{"compound": "O6 V1 Y3", "space_group": "Ia-3, #206", "method": "r²SCAN+U", "remark": "without LO-TO splitting", "highest Γ-point phonon frequency [cm-1]": 605}
{"compound": "Hg1 Mg1 Te2", "space_group": "R3m, #160", "method": "r²SCANh", "remark": "without LO-TO splitting", "highest Γ-point phonon frequency [cm-1]": 244}